Simulation summary

formula	system	functional	remark	result
reduced-density amorphous InGaZnO4 (ρ = 5.24 g cm⁻³)	In atom (neighbours O at 2.06, 2.07, 2.11 and 2.30 Å; H at 1.79 Å; nearest metal Ga at 3.04 Å; 1.79 Å from the defect) at an O vacancy holding two H (charge +2; as one H on metal and a hydroxyl; the missing O was bonded to 2 In and 2 Zn; nearest metals In at 2.0 Å, In at 2.2 Å, Zn at 2.2 Å, Zn at 2.3 Å and Ga at 3.4 Å)	HSE06 ΔSCF on r2SCAN geometries	not checked against measurements; a learned potential made the glass; without the cell's charged background, about 0.2 eV higher per unit of positive charge	XPS chemical shift ΔEb of the In 3d level relative to its mean in the defect-free film 0.36 eV
short-circuited Al(111)/wurtzite Zn0.67Mg0.33O(0001)/Al(111) capacitor	8 cation planes thick, ordered alloy with zigzag chains of the rarer cation, fcc Al strained to fit the film, single domain	PBEsol on r2SCAN+rVV10 geometries	not checked against measurements; an electrode reconstructed; an interface reacted; carriers spilled into the film in r2SCAN+rVV10, so barriers and fields reflect a pinned band edge, not the interface	out-of-plane E-field in the film (negative if depolarizing) -0.3 MV/cm